Simulation summary

* α-cristobalite SiO2(101) terminated by 4.9 non-geminal single silanol groups per nm², reaction O-SiH2I* + H2O + H2O → O-SiH2(OH)* + HI + H2O (co-reactant's ligand exchange; following O-H* + SiH2I2 → O-SiH2I* + HI; the grafted Si is bonded to one O of the surface), 1.63 nm² cell: r²SCAN+rVV10 zero-point correction to the activation barrier (from an intermediate) -0.11 eV, change in the transition-state energy on including ZPE, versus separated reactants 0.27 eV, zero-point correction to the co-adsorption energy of both molecules before reaction 0.22 eV, zero-point correction to ΔE_rxn, from the separated reactants to the separated products -0.07 eV
* otherwise clean Si(111)-(2×2) with adatoms, reaction H* + H* → H2(g) (recombinative desorption) at an adatom and the nearest rest atom (Ge-H and Ge-H), 1.54 nm² cell: r²SCAN+rVV10 (remark: its electronic state is in doubt) zero-point energy correction to the activation energy -0.08 eV